Simulation summary

At the PBEsol (partly with r²SCAN force constants) + T-matrix level, Mn on Zn's site in wurtzite ZnO (P63mc) (charge +1, 4 unpaired electrons) (remark: not checked against measurements; the defect's scattering is probably a little low; a charged defect's resonance can depend on the cell's size; leaves out scattering by the defect's spin or reorientation; from a small supercell, whose images affect the defect strongly; sensitive to a small gap between the defect's levels) shows a lowest resonance frequency in phonon scattering from the phase shifts, including broad resonances of 2.1 THz.
At the HSE06 (partly with r²SCAN force constants) + T-matrix level, substitutional germanium on the boron site in cubic boron arsenide (charge +1) (remark: not checked against measurements; from a small supercell, whose images affect the defect strongly) shows a lowest resonance frequency in phonon scattering from the phase shifts, including broad resonances of 3.9 THz.
At the HSE06 (partly with r²SCAN force constants) + T-matrix level, substitutional tantalum on the indium site in rhombohedral indium gallium zinc oxide (R3m, No. 160) (ordered model, charge +2) (remark: not checked against measurements; the defect's scattering is probably a little low; a charged defect's resonance can depend on the cell's size; the real, disordered material conducts heat much less well) shows a lowest resonance frequency in phonon scattering from the phase shifts, including broad resonances of 1.9 THz.
According to HSE06 (partly with r²SCAN force constants) + T-matrix, substitutional indium on the aluminum site in sapphire (aluminium oxide) (neutral) (remark: not checked against measurements) has a lowest resonance frequency in phonon scattering from the phase shifts, including broad resonances of 4.2 THz.
According to HSE06 (partly with r²SCAN force constants) + T-matrix, substitutional tungsten on the tin site in cassiterite (stannic oxide) (charge +2) (remark: not checked against measurements; the defect's scattering is probably a little low; a charged defect's resonance can depend on the cell's size; the change in the bonds probably reaches beyond the atoms calculated) has a lowest resonance frequency in phonon scattering from the phase shifts, including broad resonances of 2.2 THz.
According to HSE06 (partly with r²SCAN force constants) + T-matrix, an interstitial phosphorus atom in c-indium sesquioxide (charge +5) (remark: not checked against measurements; the defect's scattering is probably a little low; a charged defect's resonance can depend on the cell's size; rough, as an atom is too loosely held to be harmonic) has a lowest resonance frequency in phonon scattering from the phase shifts, including broad resonances of 1.3 THz.
According to PBEsol (partly with r²SCAN force constants) + T-matrix, molybdenum at a substitutional site in diamond (carbon) (charge +1, 1 unpaired electron) (remark: not checked against measurements; leaves out scattering by the defect's spin or reorientation; rough, as its electronic state depends on the k-points; sensitive to a small gap between the defect's levels) has a lowest resonance frequency in phonon scattering from the phase shifts, including broad resonances of 2.8 THz.
According to PBEsol (partly with r²SCAN force constants) + T-matrix, substitutional arsenic on the nitrogen site in indium(III) nitride (neutral) (remark: not checked against measurements; the host's gap nearly or wholly closes in this functional) has a lowest resonance frequency in phonon scattering from the phase shifts, including broad resonances of 1.9 THz.
According to HSE06 (partly with r²SCAN force constants) + T-matrix, the nitrogen monovacancy (V_N) in beta-silicon nitride (2c (on the threefold axis) N site, charge +1) (remark: not checked against measurements; the defect's scattering is probably a little low; a charged defect's resonance can depend on the cell's size; this method makes the pure crystal's conductivity far too high; a lower structure may have been missed; this charge state may not be the stable one) has a lowest resonance frequency in phonon scattering from the phase shifts, including broad resonances of 4.4 THz.
According to PBEsol (partly with r²SCAN force constants) + T-matrix, an interstitial nitrogen atom in zinc-blende boron phosphide (F-43m, No. 216) (charge -1) (remark: not checked against measurements; from a small supercell, whose images affect the defect strongly; rough, as an atom is too loosely held to be harmonic) has a lowest resonance frequency in phonon scattering from the phase shifts, including broad resonances of 2.1 THz.
At the r²SCAN + T-matrix level, substitutional cobalt on the silicon site in 3C-silicon carbide (F-43m, No. 216) (charge +1) (remark: not checked against measurements; the defect's scattering is probably a little low; a charged defect's resonance can depend on the cell's size) shows a lowest resonance frequency in phonon scattering from the phase shifts, including broad resonances of 7.0 THz.
At the PBEsol (partly with r²SCAN force constants) + T-matrix level, an interstitial phosphorus atom in magnesia (charge -1) (remark: not checked against measurements; the defect's scattering is probably a little low; a charged defect's resonance can depend on the cell's size) shows a lowest resonance frequency in phonon scattering from the phase shifts, including broad resonances of 3.6 THz.
At the PBEsol (partly with r²SCAN force constants) + T-matrix level, interstitial Zn in zinc-blende AlP (F-43m) (charge +2) (remark: not checked against measurements; the defect's scattering is probably a little low; a charged defect's resonance can depend on the cell's size) shows a lowest resonance frequency in phonon scattering from the phase shifts, including broad resonances of 5.3 THz.
At the HSE06 (partly with r²SCAN force constants) + T-matrix level, Cr on In's site in zinc-blende InP (F-43m) (neutral, 3 unpaired electrons) (remark: not checked against measurements; leaves out scattering by the defect's spin or reorientation; rough, as its electronic state depends on the k-points; rough, as an atom is too loosely held to be harmonic) shows a lowest resonance frequency in phonon scattering from the phase shifts, including broad resonances of 0.29 THz.
According to PBEsol (partly with r²SCAN force constants) + T-matrix, an interstitial silicon atom in gallium(III) nitride (charge +4) (remark: not checked against measurements; the defect's scattering is probably a little low; a charged defect's resonance can depend on the cell's size) has a lowest resonance frequency in phonon scattering from the phase shifts, including broad resonances of 2.7 THz.
At the r²SCAN + T-matrix level, substitutional zirconium on the gallium site in monoclinic gallia (octahedral Ga site, charge +1) (remark: not checked against measurements; the defect's scattering is probably a little low; a charged defect's resonance can depend on the cell's size) shows a lowest resonance frequency in phonon scattering from the phase shifts, including broad resonances of 2.9 THz.